Compound, Case, Method, Remark, Q_Bader/A of the O [e/nm²]
the C11b MoSi2(110) / 2.8 O atoms per nm² / C11b MoSi2(110) junction, "listed from the bottom up, close-packed rows parallel", DFT-r2SCAN, an idealized interface, -4.8
the C40 TaSi2(0001) / 3.4 O atoms per nm² / C40 TaSi2(0001) junction, "listed from the bottom up, close-packed rows parallel", DFT-r2SCAN, an idealized interface, -5.6
Mo-terminated A15 Mo3Al(001) / 8.2 O atoms per nm² / AlMo2-terminated A15 Mo3Al(001) junction, "bottom-to-top order, close-packed directions parallel", DFT-r2SCAN, an idealized interface; a lower structure may exist, -12.1